Calculated properties

[PBEsol] gallium aluminum oxide (GaAlO3) (Cm), point defect Ti_Al (6-fold site), 1 in 6: unit-cell edge length a = 12.15 Å, lattice constant b = 3.014 Å, c-axis lattice parameter = 5.744 Å, mean distance between the dopant and its 6 nearest neighbours = 2.054 Å, volumetric strain based on volume per atom = 2.129 %
[PBE] gallium aluminum nitride (GaAl2N3) (P63mc), point defect Ge_Al (site 2 of 2), 1 in 16: unit-cell edge length a = 3.169 Å, c-axis lattice parameter = 15.38 Å, mean distance between the dopant and its 4 nearest neighbours = 1.976 Å, volumetric strain based on volume per atom = 1.251 %
[rev-vdW-DF2] CrSiTe3 (R-3), point defect Sb_Cr, 1 in 6: unit-cell edge length a = 6.882 Å, c-axis lattice parameter = 20.59 Å, mean distance between the dopant and its 6 nearest neighbours = 3.053 Å, volumetric strain based on volume per atom = 2.945 %
[PBEsol] Al2CTe (R3m): unit-cell edge length a = 3.627 Å, c-axis lattice parameter = 19.98 Å
[PBE] tungsten arsenide (WAs) (P63mc): unit-cell edge length a = 3.019 Å, c-axis lattice parameter = 8.872 Å, mass density = 12.27 g/cm3, ⟨dNN⟩ = 2.560 Å, shortest interatomic contact = 2.560 Å
[r2SCAN] GeSi7 (Pm), point defect P_Ge, 1 in 4: unit-cell edge length a = 6.328 Å, lattice constant b = 3.839 Å, c-axis lattice parameter = 6.655 Å, mean distance between the dopant and its 4 nearest neighbours = 2.339 Å, volumetric strain based on volume per atom = -0.890 %
[PBE] CdHg3S4 (P-43m): unit-cell edge length a = 5.984 Å, mass density = 6.530 g/cm3, ⟨dNN⟩ = 2.579 Å, avg. distance from Hg to its 4 NNs = 2.599 Å
[PBEsol] purple plague (Al2Au) (Fm-3m), Pd substituting for Au, 1 in 8: unit-cell edge length a = 5.987 Å, mean distance between the dopant and its 8 nearest neighbours = 2.543 Å, volumetric strain based on volume per atom = -0.674 %
[PBEsol] intermetallic Fe4CoPtNi2 (P4/mmm), point defect Zn_Ni (next to 8 Fe and 4 Pt), 1 in 8: unit-cell edge length a = 3.593 Å, c-axis lattice parameter = 7.139 Å, mean distance between the dopant and its 12 nearest neighbours = 2.606 Å, volumetric strain based on volume per atom = 0.682 %
[r2SCAN] mercury zinc sulfide (HgZnS2) (Cm), point defect Br_S (site 3 of 6), 1 in 18: unit-cell edge length a = 14.97 Å, lattice constant b = 3.993 Å, c-axis lattice parameter = 9.735 Å, mean distance between the dopant and its 4 nearest neighbours = 2.879 Å, volumetric strain based on volume per atom = 3.181 %
[PBEsol] intermetallic W4Mo (R-3m): unit-cell edge length a = 4.453 Å, c-axis lattice parameter = 13.64 Å, mass density = 17.68 g/cm3, ⟨dNN⟩ = 2.727 Å, shortest interatomic contact = 2.727 Å
[r²SCAN+D3(BJ)] Hf2ZrS2Se4 (Cm): unit-cell edge length a = 6.454 Å, lattice constant b = 11.18 Å, c-axis lattice parameter = 6.148 Å